{"formula": "fluorinated alpha-Al2O3(0001) with 15.3 × 10¹⁴ bridging F atoms/cm²", "case": "N atom (in NH; bonded to H, and to F and 2 Al of the surface) of reacted NH (turned into FHN (with F from the slab, on Al)), 0.73 nm⁻² coverage", "xc": "r²SCAN ΔSCF on r²SCAN+rVV10 geometries", "remark": "not checked against measurements; other products may be lower", "core-level N 1s binding-energy shift (relative to N bonded to 3 H in gaseous NH3) [eV]": 1.33, "initial-state part of the N 1s shift (relative to N bonded to 3 H in gaseous NH3) [eV]": 3.21, "final-state (screening) part of the N 1s shift (relative to N bonded to 3 H in gaseous NH3) [eV]": -1.88}
{"formula": "monoclinic ZrO2", "sg": "P21/c, no. 14", "case": "Al_Zr–N_O center, charge +2, on the O site with 3 Zr at 2.05 to 2.16 Å, atom: N with 2 O at 1.42 to 1.46 Å, 1 Al at 1.90 Å and 1 Zr at 2.45 Å, part of the defect", "xc": "r²SCAN ΔSCF", "remark": "such values missed their lab check", "core-level N 1s binding-energy shift (relative to N on O's site at charge -1) [eV]": 5.86, "initial-state part of the N 1s shift (relative to N on O's site at charge -1) [eV]": 5.05, "final-state (screening) part of the N 1s shift (relative to N on O's site at charge -1) [eV]": 0.81}
{"formula": "amorphous SiO2 with 4.1 OH per nm²", "case": "N atom (in a molecule with no bond to the surface; bonded to 2 C and Zr; accepting an H bond from O; one of 4 alike) of intact adsorbed Zr(NEtMe)4, coverage 0.69 per nm²", "xc": "HSE06 ΔSCF on r²SCAN+rVV10 geometries", "remark": "not checked against measurements; one small patch, and a learned potential made the glass; the surface is metastable, as it has a lower form; at best metastable, as a reacted form is lower", "core-level N 1s binding-energy shift (relative to N bonded to 2 C and Zr in gaseous Zr(NEtMe)4) [eV]": 0.79}
{"formula": "GaN(10-10) slab with each top Ga terminated by a single NH2 and each top N by a single H", "case": "N atom (in C6H6N; bonded to H and C, and to Ga of the surface; accepting an H bond from N, donating an H bond to N) of the adsorbed product of the step NH2* + aniline → NHPh* + NH3, 1.01 nm⁻² coverage", "xc": "r²SCAN ΔSCF on r²SCAN+rVV10 geometries", "remark": "not checked against measurements; the product may have lower forms", "core-level N 1s binding-energy shift (relative to N bonded to 2 H and C in gaseous aniline) [eV]": -3.29, "initial-state part of the N 1s shift (relative to N bonded to 2 H and C in gaseous aniline) [eV]": -1.00, "final-state (screening) part of the N 1s shift (relative to N bonded to 2 H and C in gaseous aniline) [eV]": -2.29}
{"formula": "(0001) surface of β-Si3N4 with NH2 and NH coverages of 6.0 and 6.0 nm⁻²", "case": "N atom (in ClH7HfN3Si; bonded to H, Si and Hf) of the adsorbed product of the step Hf-N-H* + SiH2Cl2 → Hf-N-SiH2Cl* + HCl (earlier: HfCl4 binds at N-H and loses Cl as HCl, then NH3 replaces the grafted group's Cl with NH2, releasing HCl (three times)), 0.67 nm⁻² coverage", "xc": "r²SCAN ΔSCF on r²SCAN+rVV10 geometries", "remark": "not checked against measurements; the product may have lower forms", "core-level N 1s binding-energy shift (relative to N bonded to 3 H in gaseous NH3) [eV]": -5.61, "initial-state part of the N 1s shift (relative to N bonded to 3 H in gaseous NH3) [eV]": -2.46, "final-state (screening) part of the N 1s shift (relative to N bonded to 3 H in gaseous NH3) [eV]": -3.15}
{"formula": "wurtzite AlN", "sg": "P63mc", "case": "Ge on Al's site next to a vacancy of N, charge +2, atom: N with 3 Al at 1.91 to 1.93 Å and 1 Ge at 1.92 Å, 1.9 Å from the defect", "xc": "PBEsol ΔSCF on r²SCAN geometries", "remark": "such values missed their lab check", "core-level N 1s binding-energy shift (relative to the perfect crystal) [eV]": 1.28}
{"formula": "2H-MoS2", "sg": "P63/mmc, no. 194", "case": "N_S–O_S center, 2H polytype, at the measured lattice, charge -1, atom: N with 3 Mo at 2.02 Å and 1 O at 2.39 Å, part of the defect", "xc": "PBEsol ΔSCF on r²SCAN geometries", "remark": "such values missed their lab check", "core-level N 1s binding-energy shift (relative to N on S's site at charge -1) [eV]": -0.07}
{"formula": "β-Ga2O3", "sg": "C2/m", "case": "interstitial N, charge +3, atom: N with 3 O at 1.39 to 1.44 Å and 2 Ga at 2.29 to 2.30 Å, part of the defect", "xc": "PBEsol ΔSCF on r²SCAN geometries", "remark": "such values missed their lab check; metastable, as the same atoms form a lower defect", "core-level N 1s binding-energy shift (relative to N on O's site at charge -1) [eV]": 8.83}
{"formula": "Mo(110), with half a layer of O in threefold hollows (2×1)", "case": "N atom (bonded to 2 C and Hf, and to Mo of the surface) of intact adsorbed Hf(NMe2)4, coverage 0.89 per nm²", "xc": "r²SCAN ΔSCF on r²SCAN+rVV10 geometries", "remark": "not checked against measurements; partly dissociated, with a bond stretched by over 18%; at best metastable, as a reacted form is lower", "core-level N 1s binding-energy shift (relative to N bonded to 2 C and Hf in gaseous Hf(NMe2)4, after adding the adsorbate-free surface's work function) [eV]": 0.32, "initial-state part of the N 1s shift (relative to N bonded to 2 C and Hf in gaseous Hf(NMe2)4, after adding the adsorbate-free surface's work function) [eV]": 2.45, "final-state (screening) part of the N 1s shift (relative to N bonded to 2 C and Hf in gaseous Hf(NMe2)4, after adding the adsorbate-free surface's work function) [eV]": -2.13}
{"formula": "hydroxylated (-111) surface of monoclinic HfO2 with 2.3 terminal and 2.3 bridging OH groups per nm²", "case": "N atom (in C7H12HfNO; bonded to 2 C and Hf, and to Hf of the surface) of the adsorbed product of the step O-Hf(C5H5)(NMe2)2* + H2O → O-Hf(C5H5)(NMe2)(OH)* + HNMe2 (earlier: HfCp(NMe2)3 binds at O-H and loses NMe2 as HNMe2), 0.76 nm⁻² coverage", "xc": "PBEsol ΔSCF on r²SCAN+rVV10 geometries", "remark": "not checked against measurements; the product may have lower forms", "core-level N 1s binding-energy shift (relative to N bonded to 2 C and Hf in gaseous HfCp(NMe2)3) [eV]": 0.08}
{"formula": "bare (100)-oriented copper surface", "case": "N atom (in C2H6N; bonded to 2 C, and to 2 Cu of the surface) of the adsorbed product of the step SiMe3(NMe2) → SiMe3* + NMe2*, 0.99 nm⁻² coverage", "xc": "RPBE ΔSCF on r²SCAN+rVV10 geometries", "remark": "not checked against measurements; the product may have lower forms", "core-level N 1s binding-energy shift (relative to N bonded to 2 C and Si in gaseous SiMe3(NMe2), after adding the adsorbate-free surface's work function) [eV]": -1.52}
{"formula": "SiO2/Si3N4 (model 2)", "case": "N atom (bonded to 1 N at 1.55 Å and 2 Si at 1.69 to 1.78 Å; 0.0 Å from the defect's centre; 5.3 Å into the amorphous Si3N4 from the interface) at an N dangling bond (backed by two Si) (charge +1; 5.3 Å into the amorphous Si3N4 from the interface) in a stack", "xc": "r²SCAN ΔSCF on HSE06 geometries", "remark": "atoms' shifts narrowly missed their lab check; one small model of the interface", "core-level N 1s binding-energy shift (relative to the mean line inside the amorphous Si3N4 without the defect) [eV]": 2.07}
{"formula": "(001)-oriented anatase TiO2 after surface hydroxylation (4.7 × 10¹⁴ terminal OH groups/cm²)", "case": "N atom (in C8H25HfN4; bonded to 2 C and Hf, and to Ti of the surface) of reacted Hf(NMe2)4 (turned into C8H25HfN4 (with H from the slab, on O and Ti)), 0.78 nm⁻² coverage", "xc": "HSE06 ΔSCF on r²SCAN+rVV10 geometries", "remark": "not checked against measurements; the real surface's full reconstruction is left out; other products may be lower", "core-level N 1s binding-energy shift (relative to N bonded to 2 C and Hf in gaseous Hf(NMe2)4) [eV]": 0.30}
{"formula": "bare Ru(0001)", "case": "N atom (bonded to 2 H and C, and to Ru of the surface) of intact adsorbed MeNH2, coverage 0.99 per nm²", "xc": "r²SCAN ΔSCF on r²SCAN+rVV10 geometries", "remark": "not checked against measurements", "core-level N 1s binding-energy shift (relative to N bonded to 2 H and C in gaseous MeNH2, after adding the adsorbate-free surface's work function) [eV]": -0.22, "initial-state part of the N 1s shift (relative to N bonded to 2 H and C in gaseous MeNH2, after adding the adsorbate-free surface's work function) [eV]": 3.12, "final-state (screening) part of the N 1s shift (relative to N bonded to 2 H and C in gaseous MeNH2, after adding the adsorbate-free surface's work function) [eV]": -3.34}
{"formula": "4H-SiC", "sg": "P63mc", "case": "B on C's site next to N on C's site, 4H polytype, charge 0, on the C site with 4 Si at 1.89 Å and the C site with 4 Si at 1.88 to 1.90 Å, atom: N with 4 Si at 1.88 to 1.95 Å, part of the defect", "xc": "r²SCAN ΔSCF", "remark": "such values missed their lab check", "core-level N 1s binding-energy shift (relative to N on C's site at charge +1) [eV]": -0.52, "initial-state part of the N 1s shift (relative to N on C's site at charge +1) [eV]": -0.51, "final-state (screening) part of the N 1s shift (relative to N on C's site at charge +1) [eV]": -0.01}
{"formula": "bare Ir(111)", "case": "N atom (bonded to 2 C and Zr, and to Ir of the surface; one of 2 alike) of intact adsorbed Zr(NMe2)4, coverage 0.98 per nm²", "xc": "r²SCAN ΔSCF on r²SCAN+rVV10 geometries", "remark": "not checked against measurements", "core-level N 1s binding-energy shift (relative to N bonded to 2 C and Zr in gaseous Zr(NMe2)4, after adding the adsorbate-free surface's work function) [eV]": 0.64, "initial-state part of the N 1s shift (relative to N bonded to 2 C and Zr in gaseous Zr(NMe2)4, after adding the adsorbate-free surface's work function) [eV]": 3.03, "final-state (screening) part of the N 1s shift (relative to N bonded to 2 C and Zr in gaseous Zr(NMe2)4, after adding the adsorbate-free surface's work function) [eV]": -2.39}
{"formula": "bare (111)-oriented rhodium surface", "case": "N atom (in C4H12N2Si; bonded to 2 C and Si) of reacted SiH2(NMe2)2 (split into C4H12N2Si (on Rh) and 2 × H (on Rh)), 1.01 nm⁻² coverage", "xc": "RPBE ΔSCF on r²SCAN+rVV10 geometries", "remark": "not checked against measurements; other products may be lower", "core-level N 1s binding-energy shift (relative to N bonded to 2 C and Si in gaseous SiH2(NMe2)2, after adding the adsorbate-free surface's work function) [eV]": -0.58}
{"formula": "polar-oriented Al0.25Ga0.75N with Si3N4 overlayers", "case": "N atom (bonded to 3 Si at 1.73 to 1.86 Å; 3.0 Å from the defect's centre; 3.9 Å into the amorphous Si3N4 from the interface at the N face (000-1) of Al0.25Ga0.75N) at an N vacancy (charge +2; spin moment 1 μB; 1.8 Å into the amorphous Si3N4 from the interface at the N face (000-1) of Al0.25Ga0.75N) in a stack", "xc": "r²SCAN ΔSCF on HSE06 geometries", "remark": "atoms' shifts narrowly missed their lab check; one small model of the interface; the mean of any spin-split line", "core-level N 1s binding-energy shift (relative to the same atom without the defect) [eV]": 1.05}
{"formula": "clean amorphous InGaZnO4 surface", "case": "N atom (bonded to 2 C and Zr, and to Zn of the surface) of intact adsorbed ZrCp(NMe2)3, 0.86 nm⁻² coverage", "xc": "PBEsol ΔSCF on r²SCAN+rVV10 geometries", "remark": "not checked against measurements; one small patch, and a learned potential made the glass; at best metastable, as a reacted form is lower", "core-level N 1s binding-energy shift (relative to N bonded to 2 C and Zr in gaseous ZrCp(NMe2)3) [eV]": 1.55}
{"formula": "clean MgO(100)", "case": "N atom (bonded to H and 2 C, and to Mg of the surface) of intact adsorbed HNMe2, 0.71 nm⁻² coverage", "xc": "PBEsol ΔSCF on r²SCAN+rVV10 geometries", "remark": "not checked against measurements", "core-level N 1s binding-energy shift (relative to N bonded to H and 2 C in gaseous HNMe2) [eV]": -0.18}
{"formula": "Al2O3 on Al0.25Ga0.75N(0001)", "case": "N atom (bonded to 3 Ga at 1.87 to 1.98 Å and 1 Al at 1.94 Å; 3.2 Å from the defect's centre; 6.1 Å into the Al0.25Ga0.75N from the interface at the N face (000-1) of Al0.25Ga0.75N) at an N vacancy (charge +3; 6.1 Å into the Al0.25Ga0.75N from the interface at the N face (000-1) of Al0.25Ga0.75N) in a stack", "xc": "r²SCAN ΔSCF on HSE06 geometries", "remark": "atoms' shifts narrowly missed their lab check; one small model of the interface; the glass has partly ordered", "core-level N 1s binding-energy shift (relative to the same atom without the defect) [eV]": 1.33}
{"formula": "Si(100)-(2×1), with one F on each dimer atom", "case": "N atom (bonded to 2 H and N; donating an H bond to F) of intact adsorbed N2H4, coverage 0.85 per nm²", "xc": "PBEsol ΔSCF on r²SCAN+rVV10 geometries", "remark": "not checked against measurements", "core-level N 1s binding-energy shift (relative to N bonded to 2 H and N in gaseous N2H4) [eV]": 0.29}
{"formula": "distorted, bare (100) slab of cubic TaN", "case": "N atom (bonded to H and 2 Si, and to Ta of the surface) of intact adsorbed SiMe3(NHSiMe3), 0.65 nm⁻² coverage", "xc": "r²SCAN ΔSCF on r²SCAN+rVV10 geometries", "remark": "not checked against measurements; the thin slab distorts; the surface is metastable, as it has a lower form; the slab is probably too thin, so it may be 0.4 eV off; at best metastable, as a reacted form is lower; the hole is probably overscreened in this small cell", "core-level N 1s binding-energy shift (relative to N bonded to H and 2 Si in gaseous SiMe3(NHSiMe3), after adding the adsorbate-free surface's work function) [eV]": -0.04, "final-state (screening) part of the N 1s shift (relative to N bonded to H and 2 Si in gaseous SiMe3(NHSiMe3), after adding the adsorbate-free surface's work function) [eV]": -2.23}